Simulation summary

FeCoNi4S8 (space group I-4m2) by hybrid DFT (HSE06) -> density of states within about 0.4 eV of the Fermi level 0.332 states/eV per atom
Sc4ZrCu (space group P4/mmm), Pt substituting for Cu (PtCu), 1 in every 4 substituted by WC -> density of states within about 0.4 eV of the Fermi level 1.373 states/eV per atom
TiNi2Al (space group P6_3/mmc), neutral Ti antisite on the Ni site (TiNi), supercell size: 32 atoms, reference: pure elements by mBEEF (remark: doubtful: it includes the strain energy of another functional's geometry) -> formation energy 2.18 eV
V2WMo2 (space group R-3m), (10-11) surface plane, t_film = 3.6 Å by DFT-PBEsol -> work function 3.84 eV